DFT results

low-density amorphous InGaZnO4 (mass density 4.75 g/cm³) containing an H_i defect / HSE06 + transition-state theory with r2SCAN prefactors (remark: a learned potential made the glass; the activation energy is too high, to judge by measurements) / standard deviation over samples of the activation energy of the defect's diffusivity at charge +1, 100 to 400 °C: 0.27 eV